YAgCdF6 (space group P42nm, tetragonal) by r2SCAN => cell volume per atom 16.4 Å3/atom
Mg2Pd2AgZn5 (space group P4/mbm, tetragonal) by r2SCAN => ρλ along the worst axis 14.4 ×10⁻¹⁶ Ω m²
Ca8Bi5S (space group I-4, tetragonal) by r2SCAN+rVV10 => average Bader charge of Ca 1.38 e, average Bader charge of Bi -1.89 e, average Bader charge of S -1.61 e
HfCo6As4 (space group P-6m2) by r2SCAN => ρλ along the worst axis 74.6 ×10⁻¹⁶ Ω m²
ScAgSn (space group F-43m, cubic) by r2SCAN => average Bader charge of Sc 1.58 e, average Bader charge of Ag -1.11 e, average Bader charge of Sn -0.48 e
Sc2TlP (space group R-3m, rhombohedral) by r2SCAN => DOS at E_F with SOC 0.56 per eV per atom
AgMgF3 (space group Pnma) by HSE06 => computed minimum vertical gap between the valence and conduction bands 4.26 eV, bandgap calculated with spin–orbit coupling (SOC) 4.11 eV, computed minimum direct band gap with spin-orbit coupling 4.11 eV
CuMgScSe3 (space group P21/m, monoclinic) by r2SCAN => hole effective mass along b 0.26 m_0, effective mass of holes at 2° to the a-axis 2.5 m_0, effective mass of holes at 2° to the ab-plane normal 45 m_0